DFT results

At the r²SCAN+rVV10 level, a (110) slab of Zr3Cd3N (Fd-3m) shows an E_surf of 1.72 J/m^2. At the r²SCAN+rVV10 level, a (114) slab of Te5O4F22 (I4_1/a) shows an E_surf of 0.13 J/m^2. At the DFT-r2SCAN level, the (001) surface of FeNi3Be2 (P4/mmm) shows an E_surf of 2.75 J/m^2. According to DFT-r2SCAN, the (20-21) surface of BaPd5 (P6/mmm) has an E_surf of 1.25 J/m^2. At the DFT-PBEsol level, a (100) slab of TiTc2Sb (Fm-3m) shows an E_surf of 2.41 J/m^2. According to r²SCAN+rVV10, a (010) slab of Ag2HgGeTeS3 (Cm) has an E_surf of 0.46 J/m^2. According to DFT-r2SCAN, a (20-21) slab of TiReB (P-62m) has an E_surf of 2.91 J/m^2. At the DFT-PBEsol level, a (101) slab of Ti2V2C3 (C2/m) shows an E_surf of 2.45 J/m^2. At the DFT-r2SCAN level, a (01-1) slab of Mg8Hg3PdS12 (P1) (remark: may be polar) shows an E_surf of 0.58 J/m^2. At the DFT-r2SCAN level, a (0001) slab of CaSnSe2 (R-3m) shows an E_surf of 0.22 J/m^2. According to DFT-r2SCAN, a (100) slab of Sc2SiS (I4_1/amd) has an E_surf of 0.79 J/m^2. At the DFT-r2SCAN level, the (001) surface of NbPd6Ag (Cmmm) shows an E_surf of 1.47 J/m^2.